At the PET-MAD-S 1.6 (machine-learned potential) level, K4AgAuAs2 (C2/m) shows a volume per atom of 29.5 Å^3/atom.